Calculated properties

Formula	Space group	Case	Functional	Remark	Calculated gap between filled and empty levels [eV]
VH4O2Cl2	C2/m	neutral Cl_{i}, 45-site supercell	HSE06	not the ground state; doubtful: the k-mesh, or the interpolation on it, may be too coarse	0.068